First-principles data

According to PBE, Fe1 N1 O2 Sr1 (space group P4/mmm, tetragonal) (-1% equibiaxial strain in (001)) has a strain perpendicular to the (001) plane of 0.526 %.